Simulation summary

r²SCAN gives ordered Be-for-Al substitution (1 per 8 Al sites) in aluminum nitride (AlN) (P63mc, #186) (hexagonal wurtzite, P3m1-symmetric Al7BeN8 cell with no net charge, shear deformation in the (10-10)[-12-10] system, otherwise stress-free) a length of the most stretched Be–N bond at 0% shear strain of 1.815 Å, a length of the most stretched Be–N bond at 1.4% shear strain of 1.819 Å, a length of the most stretched Be–N bond at 3.5% shear strain of 1.837 Å, a length of the most stretched Be–N bond at 7% shear strain of 1.865 Å, a length of the most stretched Be–N bond at 10.5% shear strain of 1.898 Å and a length of the most stretched Be–N bond at 14% shear strain of 1.945 Å.